When N occupying the oxygen site in underdense a-InGaZnO₄ (ρ = 5.53 g cm⁻³) (at an O site originally bonded to Ga at 1.88 Å, Zn at 1.99 Å, Ga at 2.02 Å, In at 2.31 Å) is calculated with r²SCAN (remark: a learned potential made the glass; not checked against measurements, and a related check on crystals missed; a single hole may be bound too weakly; one site in one model), the Ec − ε(+1/0) is 0.39 eV, the Ec − ε(0/−1) is 0.98 eV, the ε(+1/0) − Ev is 0.99 eV and the ε(0/−1) − Ev is 0.41 eV.